Computed values

## Zn replacing Si near the amorphous SiO₂/amorphous InGaZnO₄ interface (structural model 2), at a depth of 0.9 Å in amorphous SiO₂ from interface 2, 4-fold coordinated by O
HSE06 hybrid DFT results
remark: one site in one model; this method missed its lab check
isotropic O-17 hyperfine coupling of the atom with the most spin (charge state -1): -52.9 MHz

## interstitial O near the interface of SiO2 on the polar faces of Al0.25Ga0.75N, 0.5 Å into the amorphous SiO2 from interface 2, the N face, (000-1), of Al0.25Ga0.75N against SiO2, bonded to 1 Ga + 1 Si at charge +2, bonded to 1 Ga + 1 Si at charge -2
HSE06 hybrid DFT results
remark: one site in one model; the defect moves or rebonds away from this site; this method missed its lab check
isotropic O-17 hyperfine coupling of the atom with the most spin (charge state +2): -39.8 MHz